First-principles data

formula	symmetry	theory	result
KTlO2	P-3m1, trigonal	SevenNet-0 (machine-learned potential)	E_form -1.02 eV atom⁻¹
Mg4BiPN6	Cm	PBEsol	V/N 12.6 A^3/atom
Sr2Mn3As2O2	I-4m2, tetragonal	r2SCAN	theoretical density 5.442 g/cm^3; mean NN distance 2.403 Å; lattice parameter along the a axis 4.116 Å; lattice parameter c 18.80 Å; average distance from the Sr site to its 4 nearest neighbors 2.628 Å
GaAlBi2	R3m	SCAN	electronic density of states near the Fermi level (within about 0.2 eV) 0.052 states/eV per atom
Mg3Ni4Pd2Sb3	Imm2, orthorhombic	BLYP	computed energy gap 0.00 eV
1T-TiTe2	-	optB88-vdW	electronic density of states near the Fermi level (within about 0.2 eV) 0.496 states/eV per atom; average electron speed at the Fermi level 3.534 10⁵ m/s
CuAuV2O6	R3, rhombohedral	MACE-MPA-0 (machine-learned potential)	Γ-point frequency of the computational cell's topmost phonon branch 675.8 1/cm
ordered Mg0.25Hg0.75O	Pmmm, orthorhombic	MN12-L	electronic density of states near the Fermi level (within about 0.2 eV) 0.225 states/eV per atom